{"formula": "orthorhombic Cl2Cs2PdRb2Te2", "sg": "Cmcm", "xc": "r2SCAN+rVV10", "computed bandgap [eV]": 0.8}
{"formula": "KYNb3Cl13", "sg": "P3", "xc": "DFT-HSE06", "computed bandgap [eV]": 1.8}
{"formula": "orthorhombic CrHfLiS4", "sg": "Imma", "xc": "DFT-r2SCAN", "computed bandgap [eV]": 1.6}
{"formula": "DyMoO4Br", "sg": "P-1", "xc": "DFT-HSE06", "remark": "4f levels left out", "computed bandgap [eV]": 2.8}
{"formula": "triclinic Lu8O21Si4", "sg": "P1", "xc": "DFT-r2SCAN", "computed bandgap [eV]": 4.6}
{"formula": "tetragonal AlPS4", "sg": "I-4", "xc": "HSE06+D3", "computed bandgap [eV]": 3.3}
{"formula": "tetragonal BeS2Zn", "sg": "I-42d", "xc": "DFT-HSE06", "computed bandgap [eV]": 4.2}
{"formula": "orthorhombic Cl4HgLi2", "sg": "Imma", "xc": "DD-r2SCANH with spin-orbit coupling", "computed bandgap [eV]": 4.9}